Calculated properties

PuCl3 (P6_3/m, No. 176), (0001) facet, 4.2 Å slab | LDA+U (remark: doubtful) | density of states within about 0.2 eV of the Fermi level: 0.615 states/eV per atom | spin polarisation near the Fermi level: 100 %
Pd5Au (C2/m, No. 12) | HSE12s | density of states within about 0.2 eV of the Fermi level: 1.229 states/eV per atom
Y3PtIn3Sn2, (10-10)-oriented film, roughly 13 angstroms thick, using the ordered phase's crystallographic axes, outermost tin atoms replaced by silicon | r2SCAN meta-GGA | density of states within about 0.2 eV of the Fermi level: 0.347 states/eV per atom
Sc2PtSn, (110) film, about 9 Å thick (on the ordered crystal's own axes), with Y for the outermost Sc | MS-B86bl | density of states within about 0.2 eV of the Fermi level: 0.322 states/eV per atom
Pd6ZnSi (I4/mmm, No. 139), (100) facet, 4.0 Å slab | r2SCAN meta-GGA (remark: doubtful) | density of states within about 0.2 eV of the Fermi level: 0.471 states/eV per atom
TiTa2Te4 (C2/m), (110) surface, 10.4 Å film | optPBE-vdW | density of states within about 0.2 eV of the Fermi level: 0.584 states/eV per atom | spin polarisation near the Fermi level: 12.86 % | largest spin moment on one atom: 0.793 μB
CaRuO3, (001)-oriented film, t ≈ 8 Å, outermost O atoms replaced with Se | r2SCAN meta-GGA | density of states within about 0.2 eV of the Fermi level: 0.275 states/eV per atom | spin polarisation near the Fermi level: -67.74 % | largest spin moment on one atom: 1.035 μB
ordered MoGe0.5Si1.5 (P4mm, No. 99), (110) facet, 9.1 Å slab | HSE06 hybrid DFT | density of states within about 0.2 eV of the Fermi level: 0.220 states/eV per atom
Mg5Rh4In (P4/mmm, No. 123) | r2SCAN meta-GGA | density of states within about 0.2 eV of the Fermi level: 0.441 states/eV per atom
BaScAs (P4/nmm), (101) surface, 7.9 Å film | DFT (PBEsol) | density of states within about 0.2 eV of the Fermi level: 1.347 states/eV per atom
L12 PtCu3 | r2SCAN meta-GGA (remark: doubtful) | density of states within about 0.2 eV of the Fermi level: 0.446 states/eV per atom
ScHfRhZn (P4mm, No. 99) | optPBE-vdW | density of states within about 0.2 eV of the Fermi level: 0.810 states/eV per atom | mean Fermi velocity: 3.165 10⁵ m/s
LaRhAsF (P4/nmm, No. 129) | r²SCAN+SOC (remark: doubtful: the average over energy may be far from the value at the Fermi level itself, and can even change the other way) | density of states within about 0.2 eV of the Fermi level: 0.426 states/eV per atom
Ta5Mo4Co (P4/mmm, No. 123), (110) facet, 9.0 Å slab | r2SCAN meta-GGA | density of states within about 0.2 eV of the Fermi level: 0.800 states/eV per atom
KAu3Sn3 (Pmmn, No. 59), (100) facet, 9.3 Å slab | HSE06 hybrid DFT (remark: doubtful: the k-mesh, or the interpolation on it, may be too coarse) | density of states within about 0.2 eV of the Fermi level: 0.218 states/eV per atom
CaMgIn (P4/nmm, No. 129), (100) facet, 8.9 Å slab | r²SCAN+SOC | density of states within about 0.2 eV of the Fermi level: 0.507 states/eV per atom